Simulation summary

formula, space group, method, remark, formation energy referenced to the Imm2 phases of Sb4SeTe5 and Bi4SeTe5 [meV per atom]
orthorhombic Bi3SbSeTe5, "Imm2, orthorhombic", SevenNet-0 (machine-learned potential), doubtful: the cell and its end members may not have kept one structure, 2.104
orthorhombic Bi2Sb2SeTe5, "Imm2, orthorhombic", r2SCAN+rVV10, doubtful: it includes the strain energy of another functional's geometry, -1.760